DFT results

At the r²SCAN level, an O atom (bonded to 4 In at 2.13 to 2.45 Å) in amorphous In-Ga-Zn oxide (In:Ga:Zn = 3:1:2) (defect-free, quenched sample 1) (remark: such values missed their lab check; a learned potential made the glass) shows a quadrupole coupling C_Q of ¹⁷O of 3.02 MHz and a field-gradient asymmetry η of 0.83.

According to LAK on r²SCAN geometries, an O atom (bonded to 1 In and 3 Zn; 3.21 Å from the defect) at an O vacancy holding one H (charge -1; as H on metal; the missing O was bonded to 2 In and 1 Ga; nearest metals Zn at 1.7 Å, In at 2.0 Å, In at 2.5 Å, Zn at 3.0 Å and Ga at 3.5 Å) in a-InGaZnO$_{4}$ (cooling rate 270 K/ps) (remark: such values missed their lab check; a learned potential made the glass; it may ionize in a larger cell; metals trap two of the electrons, and in HSE06 such forms are almost never as stable as charge +1; the sign means little, as η is near 1) has a quadrupole coupling C_Q of ¹⁷O of 2.10 MHz.

At the r²SCAN level, an O atom (bonded to 4 In; 3.95 Å from the defect) at interstitial H (charge -1; as a hydroxyl; nearest metals In at 2.4 Å, In at 2.7 Å, In at 2.7 Å, In at 2.7 Å and In at 2.8 Å) in amorphous In-Zn oxide (In:Zn = 5:1) (remark: such values missed their lab check; a learned potential made the glass; it may ionize in a larger cell; metals trap two of the electrons, and in HSE06 such forms are almost never as stable as charge +1) shows a quadrupole coupling C_Q of ¹⁷O of -1.60 MHz and a field-gradient asymmetry η of 0.78.

According to r²SCAN with semicore states, an O atom (bonded to 2 In, 1 Ga and 1 Zn at 1.87 to 2.43 Å) in amorphous In-Ga-Zn-O (In:Ga:Zn = 5:1:3) (quenched sample no. 2, free of defects) (remark: such values missed their lab check; a learned potential made the glass) has a quadrupole coupling C_Q of ¹⁷O of 1.92 MHz.

At the HSE06 on r²SCAN geometries level, an O atom (bonded to 1 In and 2 Ga; 2.94 Å from the defect) at interstitial H (charge -1; as H on metal; nearest metals Zn at 1.7 Å, In at 2.0 Å, Zn at 2.4 Å, Ga at 3.2 Å and In at 3.2 Å) in amorphous In-Ga-Zn oxide (In:Ga:Zn = 4:2:3) (remark: such values missed their lab check; a learned potential made the glass; usually not the lowest form at this charge) shows a quadrupole coupling C_Q of ¹⁷O of 6.18 MHz.

At the r²SCAN level, an O atom (bonded to 2 In and 2 Zn; 3.04 Å from the defect) at an O vacancy (charge 0; the missing O was bonded to 3 In and 1 Zn; nearest metals In at 1.5 Å, Zn at 1.8 Å, In at 2.3 Å, In at 2.9 Å and Zn at 3.3 Å) in amorphous In-Ga-Zn-O (In:Ga:Zn = 5:1:6) (remark: such values missed their lab check; a learned potential made the glass) shows a quadrupole coupling C_Q of ¹⁷O of -1.88 MHz and a field-gradient asymmetry η of 0.32.

According to LAK on r²SCAN geometries, an O atom (bonded to 1 Ga and 3 Zn; 2.89 Å from the defect) at interstitial H (charge -1; as H on metal; nearest metals Ga at 1.5 Å, In at 2.3 Å, Zn at 2.5 Å, Zn at 2.5 Å and Zn at 3.1 Å) in amorphous In-Ga-Zn oxide (In:Ga:Zn = 1:1:4) (remark: such values missed their lab check; a learned potential made the glass; usually not the lowest form at this charge; includes a lasting rearrangement of the glass) has a quadrupole coupling C_Q of ¹⁷O of -3.16 MHz.

At the HSE06 on r²SCAN geometries level, an O atom (bonded to 1 Ga and 2 Zn; 3.19 Å from the defect) at an O vacancy (charge +2; the missing O was bonded to 1 Ga and 3 Zn; nearest metals Zn at 2.1 Å, Zn at 2.2 Å, Zn at 2.3 Å, Ga at 2.4 Å and Zn at 3.5 Å) in amorphous GaZnO_x (Ga/Zn = 1/5) (remark: such values missed their lab check; a learned potential made the glass; includes a lasting rearrangement of the glass) shows a quadrupole coupling C_Q of ¹⁷O of 5.04 MHz.

At the r²SCAN with semicore states level, an O atom (bonded to 2 In and 1 Ga at 1.86 to 2.27 Å) in amorphous In-Ga-Zn-O (In:Ga:Zn = 1:3:2) (quenched sample no. 5, free of defects) (remark: such values missed their lab check; a learned potential made the glass) shows a quadrupole coupling C_Q of ¹⁷O of 4.51 MHz.

At the HSE06 on r²SCAN geometries level, an O atom (bonded to 2 Ga and 2 Zn; to 2 Ga and 1 Zn without the defect; 3.73 Å from the defect) at interstitial H (charge -1; as H on metal; nearest metals Ga at 1.7 Å, Ga at 1.8 Å, In at 2.7 Å, Zn at 3.0 Å and Ga at 3.3 Å) in amorphous In-Ga-Zn-O (In:Ga:Zn = 2:1:2) (remark: such values missed their lab check; a learned potential made the glass; usually not the lowest form at this charge) shows a quadrupole coupling C_Q of ¹⁷O of -3.63 MHz.

According to LAK on r²SCAN geometries, an O atom (bonded to 4 Zn; 3.01 Å from the defect) at an O vacancy holding one H (charge -1; as H on metal; the missing O was bonded to 1 In, 1 Ga and 2 Zn; nearest metals Ga at 1.9 Å, Zn at 2.0 Å, Zn at 2.3 Å, In at 2.9 Å and Zn at 3.5 Å) in amorphous In-Ga-Zn oxide (In:Ga:Zn = 1:3:6) (remark: such values missed their lab check; a learned potential made the glass; it may ionize in a larger cell; metals trap two of the electrons, and in HSE06 such forms are almost never as stable as charge +1) has a quadrupole coupling C_Q of ¹⁷O of 1.09 MHz.

At the LAK on r²SCAN geometries level, an O atom (bonded to 3 Ga; 2.42 Å from the defect) at an O vacancy holding one H (charge +1; as H on metal; the missing O was bonded to 3 Ga; nearest metals Ga at 1.8 Å, Ga at 2.0 Å, Ga at 2.9 Å, Ga at 3.0 Å and Ga at 3.4 Å) in glassy Ga$_{2}$O$_{3}$ (remark: such values missed their lab check; a learned potential made the glass) shows a quadrupole coupling C_Q of ¹⁷O of 4.88 MHz.

At the LAK on r²SCAN geometries level, an O atom (bonded to 1 In and 3 Zn; 3.29 Å from the defect) at an O vacancy (charge 0; the missing O was bonded to 4 Zn; nearest metals Zn at 1.5 Å, Zn at 1.8 Å, Zn at 2.0 Å, Zn at 2.4 Å and Zn at 3.2 Å) in amorphous InZnO_x (In/Zn = 1/5) (remark: such values missed their lab check; a learned potential made the glass) shows a quadrupole coupling C_Q of ¹⁷O of -2.75 MHz.

At the HSE06 on r²SCAN geometries level, an O atom (bonded to 4 Zn at 1.90 to 2.05 Å) in amorphous In-Ga-Zn oxide (In:Ga:Zn = 1:1:2) (defect-free, quenched sample 5) (remark: such values missed their lab check; a learned potential made the glass) shows a quadrupole coupling C_Q of ¹⁷O of -0.86 MHz.

According to HSE06 on r²SCAN geometries, an O atom (bonded to 3 In and 1 Zn; 3.87 Å from the defect) at an O vacancy (charge 0; the missing O was bonded to 2 In, 1 Ga and 1 Zn; nearest metals Zn at 1.4 Å, In at 2.3 Å, In at 2.4 Å, Ga at 2.4 Å and Zn at 3.5 Å) in amorphous In-Ga-Zn-O (In:Ga:Zn = 2:1:1) (remark: such values missed their lab check; a learned potential made the glass; it may ionize in a larger cell) has a quadrupole coupling C_Q of ¹⁷O of 2.42 MHz.

At the r²SCAN level, an O atom (bonded to 2 Ga and 2 Zn; 3.59 Å from the defect) at an O vacancy holding one H (charge -1; as H on metal; the missing O was bonded to 2 In and 2 Ga; nearest metals In at 2.0 Å, In at 2.3 Å, Ga at 2.3 Å, Ga at 2.3 Å and In at 2.9 Å) in amorphous In-Ga-Zn-O (In:Ga:Zn = 3:2:1) (remark: such values missed their lab check; a learned potential made the glass; it may ionize in a larger cell; metals trap two of the electrons, and in HSE06 such forms are almost never as stable as charge +1) shows a quadrupole coupling C_Q of ¹⁷O of 2.28 MHz and a field-gradient asymmetry η of 0.31.

At the LAK on r²SCAN geometries level, an O atom (bonded to 3 In and 1 Zn; 3.73 Å from the defect) at an O vacancy (charge +2; the missing O was bonded to 1 In and 3 Zn; nearest metals Zn at 2.2 Å, Zn at 2.6 Å, In at 2.7 Å, Zn at 2.7 Å and Zn at 3.3 Å) in amorphous In-Ga-Zn-O (In:Ga:Zn = 3:1:1) (remark: such values missed their lab check; a learned potential made the glass) shows a quadrupole coupling C_Q of ¹⁷O of 2.62 MHz.

According to HSE06 on r²SCAN geometries, an O atom (bonded to 3 In; 3.60 Å from the defect) at an O vacancy holding two H (charge 0; as two H on metals; the missing O was bonded to 4 In; nearest metals In at 2.1 Å, In at 2.4 Å, In at 2.7 Å, In at 2.8 Å and In at 3.5 Å) in glassy In$_{2}$O$_{3}$ (remark: such values missed their lab check; a learned potential made the glass; includes a lasting rearrangement of the glass) has a quadrupole coupling C_Q of ¹⁷O of 6.11 MHz.

At the LAK on r²SCAN geometries level, an O atom (bonded to 1 Ga and 2 Zn; 2.59 Å from the defect) at interstitial H (charge -1; as a hydroxyl; nearest metals Ga at 2.3 Å, Zn at 2.5 Å, Zn at 2.8 Å, Zn at 2.9 Å and Zn at 3.0 Å) in amorphous GaZnO_x (Ga/Zn = 1/1) (remark: such values missed their lab check; a learned potential made the glass; metals trap two of the electrons, and in HSE06 such forms are almost never as stable as charge +1; includes a lasting rearrangement of the glass) shows a quadrupole coupling C_Q of ¹⁷O of 4.23 MHz.

At the r²SCAN level, an O atom (bonded to 1 In and 2 Ga; 2.89 Å from the defect) at an O vacancy holding one H (charge +1; as H on metal; the missing O was bonded to 3 In and 1 Ga; nearest metals Ga at 1.8 Å, In at 2.3 Å, In at 2.4 Å, Ga at 3.2 Å and In at 3.3 Å) in amorphous InGaO_x (In/Ga = 1/1) (remark: such values missed their lab check; a learned potential made the glass) shows a quadrupole coupling C_Q of ¹⁷O of 3.67 MHz and a field-gradient asymmetry η of 0.56.

At the r²SCAN level, an O atom (bonded to 1 In and 2 Ga; 3.63 Å from the defect) at interstitial H (charge -1; as H on metal; nearest metals Ga at 1.8 Å, Zn at 1.9 Å, In at 2.0 Å, Ga at 3.3 Å and Zn at 3.7 Å) in amorphous In-Ga-Zn-O (In:Ga:Zn = 2:2:1) (remark: such values missed their lab check; a learned potential made the glass; usually not the lowest form at this charge) shows a quadrupole coupling C_Q of ¹⁷O of 3.79 MHz and a field-gradient asymmetry η of 0.55.

At the LAK on r²SCAN geometries level, an O atom (bonded to 3 Ga; to 2 Ga and 1 Zn without the defect; 2.62 Å from the defect) at interstitial H (charge -1; as a hydroxyl; nearest metals Ga at 2.5 Å, Ga at 2.6 Å, Ga at 2.6 Å, Ga at 2.7 Å and Ga at 2.8 Å) in amorphous Ga-Zn oxide (Ga:Zn = 5:1) (remark: such values missed their lab check; a learned potential made the glass; metals trap two of the electrons, and in HSE06 such forms are almost never as stable as charge +1) shows a quadrupole coupling C_Q of ¹⁷O of 3.95 MHz.